{"formula": "iron titanium oxide Fe2TiO5", "sg": "Cc, no. 9", "case": "element: Fe", "xc": "PBEsol+U+V", "mean Hubbard parameter U from linear-response calculations [eV]": 6.23, "mean linear-response V (metal–ligand) [eV]": 1.11, "d-state share of the valence band edge calculated with PBEsol+U+V [%]": 14}
{"formula": "magnesium vanadium oxide MgV3O6", "sg": "P1, no. 1", "case": "element: V", "xc": "PBEsol+U+V", "mean Hubbard parameter U from linear-response calculations [eV]": 6.26, "mean linear-response V (metal–ligand) [eV]": 1.18, "d-state share of the valence band edge calculated with PBEsol+U+V [%]": 48}
{"formula": "Cr2O3", "sg": "R-3c", "case": "element: Cr", "xc": "PBEsol+U+V", "mean Hubbard parameter U from linear-response calculations [eV]": 6.57, "mean linear-response V (metal–ligand) [eV]": 1.08, "d-state share of the valence band edge calculated with PBEsol+U+V [%]": 20}
{"formula": "LiNbO3-type MnTiO3", "case": "element: Mn", "xc": "PBEsol+U+V", "mean Hubbard parameter U from linear-response calculations [eV]": 6.40, "mean linear-response V (metal–ligand) [eV]": 0.85, "d-state share of the valence band edge calculated with PBEsol+U+V [%]": 29}
{"formula": "α-NaFeO2", "sg": "R-3m, no. 166", "case": "element: Fe", "xc": "PBEsol+U+V", "mean Hubbard parameter U from linear-response calculations [eV]": 5.56, "mean linear-response V (metal–ligand) [eV]": 0.84, "d-state share of the valence band edge calculated with PBEsol+U+V [%]": 14}
{"formula": "rubidium nickel manganese chloride Rb2NiMnCl6", "sg": "P4/mmm, no. 123", "case": "element: Ni", "xc": "PBEsol+U+V", "mean Hubbard parameter U from linear-response calculations [eV]": 6.84, "mean linear-response V (metal–ligand) [eV]": 0.41, "d-state share of the valence band edge calculated with PBEsol+U+V [%]": 3}
{"formula": "rubidium iron oxide Rb3FeO2", "sg": "P42/mnm, no. 136", "case": "element: Fe", "xc": "PBEsol+U+V", "mean Hubbard parameter U from linear-response calculations [eV]": 8.11, "mean linear-response V (metal–ligand) [eV]": 1.05, "d-state share of the valence band edge calculated with PBEsol+U+V [%]": 26}
{"formula": "vanadium oxide V3O4", "sg": "I41md, no. 109", "case": "element: V", "xc": "PBEsol+U+V", "mean Hubbard parameter U from linear-response calculations [eV]": 6.20, "mean linear-response V (metal–ligand) [eV]": 1.16, "d-state share of the valence band edge calculated with PBEsol+U+V [%]": 85}
{"formula": "rubidium iron aluminum fluoride RbFeAl2F9", "sg": "Cmmm, no. 65", "case": "element: Fe", "xc": "PBEsol+U+V", "mean Hubbard parameter U from linear-response calculations [eV]": 7.21, "mean linear-response V (metal–ligand) [eV]": 1.32, "d-state share of the valence band edge calculated with PBEsol+U+V [%]": 92}
{"formula": "vanadium molybdenum oxide VMo3O6", "sg": "Pc, no. 7", "case": "element: Mo", "xc": "PBEsol+U+V", "mean Hubbard parameter U from linear-response calculations [eV]": 4.56, "mean linear-response V (metal–ligand) [eV]": 0.96, "d-state share of the valence band edge calculated with PBEsol+U+V [%]": 63}
{"formula": "CsMnBr3", "sg": "Pm-3m", "case": "element: Mn", "xc": "PBEsol+U+V", "mean Hubbard parameter U from linear-response calculations [eV]": 5.43, "mean linear-response V (metal–ligand) [eV]": 0.26, "d-state share of the valence band edge calculated with PBEsol+U+V [%]": 3}
{"formula": "chromium vanadium oxide CrVO4", "sg": "I41md, no. 109", "case": "element: Cr", "xc": "PBEsol+U+V", "mean Hubbard parameter U from linear-response calculations [eV]": 7.11, "mean linear-response V (metal–ligand) [eV]": 1.44, "d-state share of the valence band edge calculated with PBEsol+U+V [%]": 17}
{"formula": "CaCuO2", "sg": "P4/mmm", "case": "element: Cu", "xc": "PBEsol+U+V", "mean Hubbard parameter U from linear-response calculations [eV]": 10.10, "mean linear-response V (metal–ligand) [eV]": 1.35, "d-state share of the valence band edge calculated with PBEsol+U+V [%]": 7}
{"formula": "2H-BaNiO3", "sg": "P63/mmc", "case": "element: Ni", "xc": "PBEsol+U+V", "mean Hubbard parameter U from linear-response calculations [eV]": 9.61, "mean linear-response V (metal–ligand) [eV]": 1.26, "d-state share of the valence band edge calculated with PBEsol+U+V [%]": 1}
{"formula": "magnesium vanadium oxide MgV3O4", "sg": "C2/m, no. 12", "case": "element: V", "xc": "PBEsol+U+V", "mean Hubbard parameter U from linear-response calculations [eV]": 5.90, "mean linear-response V (metal–ligand) [eV]": 0.72, "d-state share of the valence band edge calculated with PBEsol+U+V [%]": 76}
{"formula": "Sr2NbVO6", "sg": "I4/m", "case": "element: V", "xc": "PBEsol+U+V", "mean Hubbard parameter U from linear-response calculations [eV]": 6.31, "mean linear-response V (metal–ligand) [eV]": 1.42, "d-state share of the valence band edge calculated with PBEsol+U+V [%]": 38}
{"formula": "Ba2CrRuO6", "sg": "P63mc", "case": "element: Cr", "xc": "PBEsol+U+V", "mean Hubbard parameter U from linear-response calculations [eV]": 6.94, "mean linear-response V (metal–ligand) [eV]": 1.36, "d-state share of the valence band edge calculated with PBEsol+U+V [%]": 18}
{"formula": "MnVO4", "sg": "I41md", "case": "element: V", "xc": "PBEsol+U+V", "mean Hubbard parameter U from linear-response calculations [eV]": 7.10, "mean linear-response V (metal–ligand) [eV]": 1.51, "d-state share of the valence band edge calculated with PBEsol+U+V [%]": 1}
{"formula": "lithium titanium chloride LiTi2Cl6", "sg": "R3, no. 146", "case": "element: Ti", "xc": "PBEsol+U+V", "mean Hubbard parameter U from linear-response calculations [eV]": 4.83, "mean linear-response V (metal–ligand) [eV]": 0.32, "d-state share of the valence band edge calculated with PBEsol+U+V [%]": 73}
{"formula": "sodium manganese arsenide NaMnAs", "sg": "P4/nmm, no. 129", "case": "element: Mn", "xc": "PBEsol+U+V", "mean Hubbard parameter U from linear-response calculations [eV]": 5.40, "mean linear-response V (metal–ligand) [eV]": 0.26, "d-state share of the valence band edge calculated with PBEsol+U+V [%]": 23}
{"formula": "Sr3Cu2Fe2O5S2", "sg": "I4/mmm, no. 139", "case": "element: Fe", "xc": "PBEsol+U+V", "mean Hubbard parameter U from linear-response calculations [eV]": 6.40, "mean linear-response V (metal–ligand) [eV]": 1.46, "d-state share of the valence band edge calculated with PBEsol+U+V [%]": 48}
{"formula": "manganese iron oxide Mn2FeO6", "sg": "P1, no. 1", "case": "element: Fe", "xc": "PBEsol+U+V", "mean Hubbard parameter U from linear-response calculations [eV]": 7.70, "mean linear-response V (metal–ligand) [eV]": 1.57, "d-state share of the valence band edge calculated with PBEsol+U+V [%]": 9}
{"formula": "Mn9O8Cl2", "sg": "P-4m2, no. 115", "case": "element: Mn", "xc": "PBEsol+U+V", "mean Hubbard parameter U from linear-response calculations [eV]": 6.30, "mean linear-response V (metal–ligand) [eV]": 0.85, "d-state share of the valence band edge calculated with PBEsol+U+V [%]": 15}
{"formula": "FeAlSb2O8", "sg": "P2/m, no. 10", "case": "element: Fe", "xc": "PBEsol+U+V", "mean Hubbard parameter U from linear-response calculations [eV]": 6.38, "mean linear-response V (metal–ligand) [eV]": 1.24, "d-state share of the valence band edge calculated with PBEsol+U+V [%]": 0.0}
{"formula": "hollandite-type MnO2", "case": "element: Mn", "xc": "PBEsol+U+V", "mean Hubbard parameter U from linear-response calculations [eV]": 7.69, "mean linear-response V (metal–ligand) [eV]": 1.37, "d-state share of the valence band edge calculated with PBEsol+U+V [%]": 6}
{"formula": "CoSeO3·H2O", "sg": "P21, no. 4", "case": "element: Co", "xc": "PBEsol+U+V", "mean Hubbard parameter U from linear-response calculations [eV]": 7.82, "mean linear-response V (metal–ligand) [eV]": 0.90, "d-state share of the valence band edge calculated with PBEsol+U+V [%]": 8}
{"formula": "Fe7Ge4O16", "sg": "P2/m, no. 10", "case": "element: Fe", "xc": "PBEsol+U+V", "mean Hubbard parameter U from linear-response calculations [eV]": 6.90, "mean linear-response V (metal–ligand) [eV]": 0.90, "d-state share of the valence band edge calculated with PBEsol+U+V [%]": 17}
{"formula": "lithium cobalt fluoride LiCoF4", "sg": "Pnc2, no. 30", "case": "element: Co", "xc": "PBEsol+U+V", "mean Hubbard parameter U from linear-response calculations [eV]": 5.66, "mean linear-response V (metal–ligand) [eV]": 1.05, "d-state share of the valence band edge calculated with PBEsol+U+V [%]": 18}
{"formula": "iron osmium oxide FeOsO4", "sg": "I41md, no. 109", "case": "element: Fe", "xc": "PBEsol+U+V", "mean Hubbard parameter U from linear-response calculations [eV]": 6.58, "mean linear-response V (metal–ligand) [eV]": 1.26, "d-state share of the valence band edge calculated with PBEsol+U+V [%]": 29}
{"formula": "magnesium cobalt iron oxide MgCoFe4O8", "sg": "F-43m, no. 216", "case": "element: Fe", "xc": "PBEsol+U+V", "mean Hubbard parameter U from linear-response calculations [eV]": 5.65, "mean linear-response V (metal–ligand) [eV]": 0.86, "d-state share of the valence band edge calculated with PBEsol+U+V [%]": 17}
{"formula": "Mn3Sb2S6", "sg": "C2, no. 5", "case": "element: Mn", "xc": "PBEsol+U+V", "mean Hubbard parameter U from linear-response calculations [eV]": 6.28, "mean linear-response V (metal–ligand) [eV]": 0.51, "d-state share of the valence band edge calculated with PBEsol+U+V [%]": 3}
{"formula": "CoTeO4", "sg": "P21/c, no. 14", "case": "element: Co", "xc": "PBEsol+U+V", "mean Hubbard parameter U from linear-response calculations [eV]": 8.39, "mean linear-response V (metal–ligand) [eV]": 1.13, "d-state share of the valence band edge calculated with PBEsol+U+V [%]": 15}